Simulation summary

Formula & System & Method & Remark & Shortest edge of the pseudocubic cell [Å] & Middle edge of the pseudocubic cell [Å] & Longest edge of the pseudocubic cell [Å] \\
\hline
nonpolar o-HfO₂ (Pbcn) with a cation-site Si fraction of 6.25% and uncompensated vacancies on 1.56% of the O sites & cell and ions relaxed to zero stress, single Hf₃₀Si₂O₆₃ SQS cell & GGA-PBEsol & not checked against measurements & 4.916 & 5.102 & 5.547 \\
Hf₀.₅Zr₀.₅O₂ in the tetragonal P42/nmc structure with Al replacing 3.12% of the cations and F replacing 1.56% of the anions & cell and ions relaxed to zero stress, single Zr₁₆Hf₁₅AlO₆₃F SQS cell & HSE & not checked against measurements; the tetragonal cell is distorted, and is tetragonal only on average & 5.072 & 5.088 & 5.218 \\
monoclinic Hf₀.₇₅Zr₀.₂₅O₂ (P21/c) with uncompensated O vacancies on 4.69% of O sites & cell and ions relaxed to zero stress, single Hf₂₄Zr₈O₆₁ SQS cell & r²SCAN+rVV10 & not checked against measurements & 5.090 & 5.200 & 5.234 \\
HfO₂ with the monoclinic P21/c structure and dual cation substitution by Si (3.12%) and Sn (3.12%) & cell and ions relaxed to zero stress, single Hf₃₀SiSnO₆₄ SQS cell & r²SCAN+rVV10 & not checked against measurements & 5.087 & 5.136 & 5.304 \\
tetragonal (P42/nmc) HfO₂ co-doped with 3.12 at.% Al and 3.12 at.% V (cation basis) & cell and ions relaxed to zero stress, single Hf₃₀AlVO₆₄ SQS cell & HSE & not checked against measurements; the tetragonal cell is distorted, and is tetragonal only on average & 5.054 & 5.057 & 5.197 \\
monoclinic (P21/c) ZrO2 with Sc on 6.25% of the cation sites and Mo on 3.12% of the cation sites & stress-free, one quasi-random Zr29Sc2MoO64 cell & HSE & not checked against measurements & 5.140 & 5.185 & 5.322 \\
tetragonal ZrO₂ (P42/nmc) whose cation sites are 3.12% La and 3.12% Y and whose O sites are 1.56% vacant for charge compensation & cell and ions relaxed to zero stress, single Zr₃₀LaYO₆₃ SQS cell & HSE & not checked against measurements & 5.103 & 5.106 & 5.212 \\
Ba-substituted Pbca ZrO₂ (antipolar orthorhombic), Ba/(all cations) = 3.12%, compensating O vacancy site fraction = 1.56% & Zr₃₁BaO₆₃ SQS supercell, one configuration, matched to the polar phase's (001) plane at +2% biaxial strain, own lowest-energy orientation & GGA-PBEsol & not checked against measurements & 4.957 & 5.154 & 5.382 \\
HfO₂ with the monoclinic P21/c structure and dual cation substitution by Gd (3.12%) and Nb (3.12%) & cell and ions relaxed to zero stress, single Hf₃₀GdNbO₆₄ SQS cell & GGA-PBEsol & not checked against measurements & 5.104 & 5.185 & 5.274 \\
antipolar Pbca ZrO₂ co-doped with 6.25% Ga and 6.25% Sc on the cation sublattice and charge-compensated by 3.12% vacancies on the O sublattice & cell and ions relaxed to zero stress, single Zr₂₈Ga₂Sc₂O₆₂ SQS cell & r²SCAN & not checked against measurements & 5.052 & 5.088 & 5.224 \\
polar orthorhombic (Pca21) Hf0.5Zr0.5O2 with Si on 6.25% of the cation sites & clamped to the polar phase's (001) plane at -1% biaxial strain, in its own lowest orientation, one quasi-random Hf15Zr15Si2O64 cell & DFT-LDA & not checked against measurements & 4.929 & 5.002 & 5.174 \\
La-doped tetragonal (P42/nmc) Hf₀.₅Zr₀.₅O₂ with La on 6.25% of cation sites and compensating vacancies on 1.56% of O sites & Hf₁₅Zr₁₅La₂O₆₃ SQS supercell, one configuration, matched to the polar phase's (001) plane at -1% biaxial strain, own lowest-energy orientation & GGA-PBEsol & not checked against measurements & 5.010 & 5.123 & 5.219 \\
Sc-doped tetragonal (P42/nmc) Hf₀.₅Zr₀.₅O₂ with Sc on 12.5% of cation sites and compensating vacancies on 3.12% of O sites & Hf₁₄Zr₁₄Sc₄O₆₂ SQS supercell, one configuration, matched to the polar phase's (111) plane at 0% biaxial strain, own lowest-energy orientation & DFT-LDA & not checked against measurements & 5.014 & 5.015 & 5.076 \\
Ba-doped tetragonal (P42/nmc) HfO₂ with Ba on 3.12% of cation sites and compensating vacancies on 1.56% of O sites & Hf₃₁BaO₆₃ SQS supercell, one configuration, matched to the polar phase's (111) plane at +1% biaxial strain, own lowest-energy orientation & r²SCAN & not checked against measurements; the tetragonal cell is distorted, and is tetragonal only on average & 5.127 & 5.132 & 5.143 \\
antipolar orthorhombic (Pbca) ZrO2 with La on 6.25% of the cation sites and compensating vacancies on 1.56% of the O sites, with the dopants filling adjacent cation planes in turn, normal to the polar phase's c axis & stress-free, Zr30La2O63 cell & GGA-PBEsol & not checked against measurements & 5.057 & 5.108 & 5.267 \\
Y-substituted m-phase Hf₀.₅Zr₀.₅O₂ (P21/c) with an Y cation fraction of 12.5% and a compensating O-vacancy fraction of 3.12% & Hf₁₄Zr₁₄Y₄O₆₂ SQS supercell, one configuration, matched to the polar phase's (111) plane at +2% biaxial strain, own lowest-energy orientation & r²SCAN & not checked against measurements & 5.031 & 5.171 & 5.346 \\
Sr-substituted Pbca HfO₂ (antipolar orthorhombic), Sr/(all cations) = 3.12%, compensating O vacancy site fraction = 1.56% & Hf₃₁SrO₆₃ SQS supercell, one configuration, matched to the polar phase's (001) plane at +3% biaxial strain, own lowest-energy orientation & r²SCAN+rVV10 & not checked against measurements & 4.888 & 5.173 & 5.401 \\
antipolar orthorhombic (Pbca) Hf₀.₅Zr₀.₅O₂ with Y on 6.25% of cation sites, compensating vacancies on 1.56% and uncompensated vacancies on 3.12% of O sites & cell and ions relaxed to zero stress, single Hf₁₅Zr₁₅Y₂O₆₁ SQS cell & r²SCAN & not checked against measurements & 5.049 & 5.087 & 5.260 \\
O-deficient Si-doped monoclinic HfO₂ (P21/c), 6.25% of cations replaced by Si and 3.12% of O sites vacant without charge compensation & cell and ions relaxed to zero stress, single Hf₃₀Si₂O₆₂ SQS cell & r²SCAN+rVV10 & not checked against measurements & 5.091 & 5.117 & 5.300 \\
Sc-substituted m-phase Hf₀.₅Zr₀.₅O₂ (P21/c) with a Sc cation fraction of 6.25% and a compensating O-vacancy fraction of 1.56% & Hf₁₅Zr₁₅Sc₂O₆₃ SQS supercell, one configuration, matched to the polar phase's (111) plane at +2% biaxial strain, own lowest-energy orientation & r²SCAN & not checked against measurements & 4.971 & 5.138 & 5.320 \\
monoclinic ZrO₂, space group P21/c, with Ge substituted on 25% of the cation sublattice & cell and ions relaxed to zero stress, single Zr₂₄Ge₈O₆₄ SQS cell & HSE & not checked against measurements; the monoclinic phase is strongly distorted & 5.025 & 5.038 & 5.386 \\
Al-substituted m-phase Hf₀.₅Zr₀.₅O₂ (P21/c) with an Al cation fraction of 6.25% and a compensating O-vacancy fraction of 1.56% & Hf₁₅Zr₁₅Al₂O₆₃ SQS supercell, one configuration, matched to the polar phase's (111) plane at -1% biaxial strain, own lowest-energy orientation & r²SCAN+rVV10 & not checked against measurements; the monoclinic phase is strongly distorted & 5.048 & 5.127 & 5.330 \\
Sc-substituted m-phase HfO₂ (P21/c) with a Sc cation fraction of 6.25% and a compensating O-vacancy fraction of 1.56% & Hf₃₀Sc₂O₆₃ SQS supercell, one configuration, matched to the polar phase's (001) plane at +3% biaxial strain, own lowest-energy orientation & r²SCAN+rVV10 & not checked against measurements & 5.078 & 5.169 & 5.381 \\
Y-doped tetragonal (P42/nmc) Hf₀.₅Zr₀.₅O₂ with Y on 6.25% of cation sites and compensating vacancies on 1.56% of O sites & Hf₁₅Zr₁₅Y₂O₆₃ SQS supercell, one configuration, matched to the polar phase's (001) plane at +1% biaxial strain, own lowest-energy orientation & DFT-LDA & not checked against measurements; the tetragonal cell is distorted, and is tetragonal only on average & 5.023 & 5.062 & 5.259 \\